Simulation summary

Within r2SCAN meta-GGA, the complex formed by a substitutional magnesium impurity at the silicon site and a silicon-on-carbon antisite defect in 4H-SiC (4H polytype, charge +4, Cs symmetry, local vibrational mode: the 2nd highest of 2 found about its light atoms, mostly of atoms other than the defect's Si, in a phonon gap) (remark: its lab check passed, but had no case like this; further local modes may be missing) is found to have a harmonic vibrational frequency shift on substituting ³⁰Si for the defect's ²⁸Si of -0.5 cm-1.